Compound & Symmetry & Functional & Remark & Volume [Å³/atom] \\
\hline
orthorhombic C1 N1 Ta2 & Cmc2₁, no. 36 & r2SCAN+rVV10 & - & 11 \\
tetragonal N2 O1 Zr2 & I4/mmm, no. 139 & PBEsol & doubtful: it relaxed to a cell whose proportions differ from the given one's by over 8% & 18 \\
monoclinic Nb1 O4 Rh1 & P2/c, no. 13 & HSE06 & - & 11 \\
Hf2Ni4ZnGa & P-3m1 & PBEsol & - & 14 \\
orthorhombic Ca2 Cd1 Cu1 O4 & Cmmm, no. 65 & MACE-MPA-0 (machine-learned potential) & - & 13 \\
hexagonal Co1 Ge1 Hf1 & P6̄2m, no. 189 & PBEsol & - & 15 \\
orthorhombic Ge1 Ni3 Pd2 Si3 & Amm2, no. 38 & PET-OMat-S (machine-learned potential) & - & 13 \\
monoclinic Al4 B1 P1 Sb4 & Cm, no. 8 & PBEsol & - & 25 \\